Calculated properties

(0001) face of beta-Si3N4 carrying 6.0 NH2 sites and 6.0 NH sites per nm², band of the symmetric N-H stretch of NH2 bonded to Hf (one mode per cell) at the reacting site after the step N-HfCl3* + NH3 → N-HfCl2(NH2)* + HCl (earlier: HfCl4 binds at N-H and loses Cl as HCl), 1.5 nm² cell | DFT (PBEsol) (remark: the product may have lower forms) | mean length of the stretching bonds: 1.028 Å
amorphous In-Zn oxide (In:Zn = 1:3), H atom (neighbours Zn at 1.62 Å (which has 3 O), Zn at 1.76 Å (3 O), In at 2.20 Å (5 O); nearest O at 2.49 and 2.53 Å) at interstitial H (charge -1; as H on metal; nearest metals Zn at 1.6 Å, Zn at 1.8 Å, In at 2.2 Å, Zn at 2.6 Å and Zn at 3.4 Å) | LAK on r2SCAN geometries (remark: such values missed their lab check, which had only other elements; a learned potential made the glass; usually not the lowest form at this charge; includes a lasting rearrangement of the glass) | quadrupole coupling C_Q of ²H: 0.065 MHz | field-gradient asymmetry η: 0.54
thallium-doped germanium (Fd-3m) with a substitutional dopant concentration of 6.8×10²⁰ cm⁻³ (1.56 at.%), periodic array of neutral dopants, at the undoped r2SCAN lattice, no spin-orbit coupling, conduction band edge taken at L | r2SCAN meta-GGA (remark: the same calculation in HSE06 missed its lab check; the band edge that is followed isn't the host's outermost in this method) | calculated change in the band gap on doping (between the host-like band edges): -0.107 eV
O-precovered W(110) (θ = 0.5 ML, threefold hollows, 2×1 structure), tetrakis(ethylmethylamido)hafnium adsorbed, 1.13 nm² cell, gas at 10 Pa | transition-state theory on rev-vdW-DF2//r2SCAN+rVV10 (remark: not checked against measurements; crowded by its periodic images) | log10 of the equilibrium fractional coverage by the intact molecule, ignoring reactions (250 °C): -0.7
adlayer of Cp on Si-terminated TiSi(210) (axes b < c < a), 0.97 nm² cell | optB88-vdW//rev-vdW-DF2 (remark: not checked against measurements) | mean formation energy per adsorbate (1.0 per nm², against CH4(g) and H2(g)): 4.55 eV
OH-terminated disordered RuO2 layer on Ru(0001) at 3.8 OH/nm², modelling native ruthenium oxide, tricarbonyl(trimethylenemethane)ruthenium adsorbed on a full inhibitor layer of aniline (bound by aniline + OH* → C6H6N* + H2O; 3.8 per nm²), 1.57 nm² cell, gas at 10 Pa | transition-state theory on rev-vdW-DF2//r2SCAN+rVV10 (remark: not checked against measurements; its electronic state is in doubt; one patch of a glass that a learned potential made; with estimated vibrations) | log10 of the equilibrium fractional coverage by the intact molecule, ignoring reactions (250 °C): -10.6
Mo(110)-(2×1)-O (θ = 1/2, 3-fold hollow sites), surface Mo atom (bonded to 2 O and 10 Mo, and to C of the adsorbate; 1.2 Å below the adsorbate-free surface's top heavy atom; one of 2 alike) beside reacted Mo(CO)6 (split into C5MoO5 (on Mo and O) and CO (on Mo)), coverage 0.89 per nm² | r2SCAN+rVV10 (remark: other products may be lower) | shortest bond length Mo-O: 2.01 Å | longest bond length Mo-O: 2.07 Å | shortest bond length Mo-Mo: 2.61 Å | longest bond length Mo-Mo: 3.23 Å | bond length Mo-C (to the adsorbate): 2.50 Å
gas-phase reaction [Nb(OH)5]2 → 2 Nb(OH)5 | ωB97M(2)//PBE0-D3(BJ) (remark: not checked against measurements) | dissociation enthalpy at 298 K: 145.8 kJ/mol
a-InGaZnO4 at a low density of 4.75 g/cm³, O atom (bonded to 1 Ga and 2 Zn; 3.62 Å from the defect) at an O vacancy (charge +2; the missing O was bonded to 2 Ga and 1 Zn; nearest metals Ga at 2.5 Å, Ga at 2.9 Å, Zn at 3.0 Å, Ga at 3.6 Å and In at 3.8 Å) | r2SCAN meta-GGA (remark: such values missed their lab check; a learned potential made the glass) | quadrupole coupling C_Q of ¹⁷O: 5.22 MHz | field-gradient asymmetry η: 0.27
the reaction Cu(CH3N(CH3)CH2C(CH3)O)* → Cu* + CH3N(CH3)CH2C(CH3)O* on Cu(111) | harmonic transition-state theory on r2SCAN+rVV10//rev-vdW-DF2 (remark: the same calculation in rev-vdW-DF2 missed its lab check on barriers; DFT didn't follow the whole path) | log10 of the forward rate constant in s⁻¹ (200 °C): 5.0 | log10 of the forward rate constant in s⁻¹ (300 °C): 6.4 | log10 of the forward rate constant in s⁻¹ (400 °C): 7.4 | log10 of the backward rate constant in s⁻¹ (300 °C, per site at unit coverages): 12.0
α-cristobalite SiO2(101) with 4.9 Si-H per nm², (dimethylamino)trimethylsilane adsorbed, 1.63 nm² cell | r2SCAN+rVV10 | change in the cell's dipole moment on adsorption (positive if its positive end points outward): 0.03 e Å | zero-point correction to the adsorption energy: 0.02 eV | harmonic entropy of adsorption (250 °C, 1 bar): -170 J/(mol K)
a-Al2O3-coated a-InGaZnO4, O atom (bonded to 1 Ga at 1.89 Å, 2 Zn at 2.05 to 2.06 Å and 1 In at 2.29 Å; 2.5 Å from the defect's centre; 5.7 Å into the amorphous InGaZnO4 from the interface) at an O vacancy (charge 0; 6.4 Å into the amorphous InGaZnO4 from the interface) in a stack | PBEsol ΔSCF on HSE06 geometries (remark: atoms' shifts narrowly missed their lab check; one small model of the interface) | core-level O 1s binding-energy shift (relative to the mean line inside the amorphous InGaZnO4 without the defect): 0.14 eV | initial-state part of the O 1s shift (relative to the mean line inside the amorphous InGaZnO4 without the defect): 0.35 eV | final-state (screening) part of the O 1s shift (relative to the mean line inside the amorphous InGaZnO4 without the defect): -0.21 eV
dissociative electron ionisation of an isolated Si(NH2)4 molecule into Si(NH2)3⁺, neutral NH2 and 2 outgoing electrons | ωB97M-V//ωB97X-D3(BJ) (remark: not checked against measurements) | thermochemical threshold energy at 0 K: 10.15 eV
platinum silicide (space group Pnma), substitutional tungsten impurity at the silicon site | r2SCAN meta-GGA (remark: not checked against measurements; the crystal distorts easily, so it may depend on the cell) | formation energy relative to that of W's most stable site (extreme Pt-rich limit, where a native defect costs no energy): 2.98 eV | formation energy relative to that of W's most stable site (extreme Si-rich limit, where a native defect costs no energy): 4.10 eV | formation energy relative to that of W's most stable site (chemical potentials midway between their two extremes): 3.54 eV
m-zirconia, substitutional tungsten impurity at the zirconium site, net spin 1 μB at charge +1 and 2 μB at charge 0 | HISS (remark: this method missed its lab check) | transition level above valence band (+1/0): 3.95 eV | transition level below conduction band (+1/0): 2.19 eV
amorphous-phase Zr2Si, melt-quenched | DFT (PBEsol) (remark: a learned potential made the glass) | density of states at the Fermi level: 0.81 states/(eV atom) | energy above the I4/mcm crystal: 0.284 eV/atom